First-principles data

| Compound | Space group | Theory | Remark | Result |
|---|---|---|---|---|
| Ti2ZnBi | I4/mmm, no. 139 | r²SCAN | - | mean atomic volume 21.7 A^3/atom |
| K2PdSnS4 | I4/mcm, no. 140 | HSE | - | calculated minimum vertical gap between the valence and conduction bands 2.60 eV; calculated band gap with SOC 2.47 eV |
| TeSeO4 | Pmc21, no. 26 | r²SCAN | - | calculated minimum vertical gap between the valence and conduction bands 3.46 eV |
| LiLu2BiO6 | P21/c, no. 14 | r²SCAN | - | mean atomic volume 12.5 A^3/atom |
| LaSc(BO3)2 | R-3, no. 148 | r²SCAN | - | net magnetic moment μ 0.00 μB/atom |
| Rb3Ga10Sb7 | I41md, no. 109 | r²SCAN+rVV10 | - | net magnetic moment μ 0.00 μB/atom |
| Zr5Pd6Sn9 | P2221, no. 17 | r²SCAN | - | net magnetic moment μ 0.00 μB/atom |
| Lu2MgHfO6 | R-3 | r²SCAN | - | net magnetic moment μ 0.00 μB/atom |
| (01-15) Mg2Cu3Ga surface | R-3m, no. 166 | r²SCAN | - | surface formation energy 1.37 J/m^2 |
| Li3DyAs2 | P-3m1, no. 164 | HSE | 4f levels left out | calculated minimum vertical gap between the valence and conduction bands 1.69 eV; calculated band gap with SOC 0.53 eV |
| MgFeO2 | Pmma, no. 51 | r²SCAN+U | - | density ρ 4.74 g cm⁻³; formation energy ΔEcp relative to the most competing phases 20 meV per atom |
| Li7CuAl8O16 | R-3m, no. 166 | HSE | - | formation energy per atom -2.71 eV atom⁻¹ |